Simulation summary

| crystal | symmetry | functional | result |
|---|---|---|---|
| Y2Ni4IrGe3 | P-4m2 | r²SCAN | average QTAIM atomic volume of Y 14.7 Å^3; average QTAIM atomic volume of Ni 14.0 Å^3; average QTAIM atomic volume of Ir 20.8 Å^3; average QTAIM atomic volume of Ge 17.1 Å^3 |
| La₂YIn₉ | No. 123 | r²SCAN | average QTAIM atomic volume of La 23.6 Å^3; average QTAIM atomic volume of Y 17.6 Å^3; average QTAIM atomic volume of In 27.8 Å^3 |
| CrRu₃ | No. 25 | r²SCAN | average QTAIM atomic volume of Cr 9.8 Å^3; average QTAIM atomic volume of Ru 14.5 Å^3 |
| Eu₂AgTe₄ | No. 115 | r2SCAN+rVV10 | average QTAIM atomic volume of Ag 22.4 Å^3; average QTAIM atomic volume of Eu 20.7 Å^3; average QTAIM atomic volume of Te 36.0 Å^3 |